Computed values

Calculations on WMo2CrN4 (#156) with LDA (VWN) (remark: doubtful) yield a calculated band gap of 0.0 eV. With HSE06 hybrid DFT, we obtain for CSiO4 (#216) a calculated band gap of 7.6 eV. With rSCAN, we obtain for La4ZrSi2O12 (R-3) (-2.4% biaxial strain in the (0001) plane) a calculated band gap of 4.3 eV. Calculations on Ag2Bi (#191) with PBE+D3(BJ) yield a calculated band gap of 0.0 eV.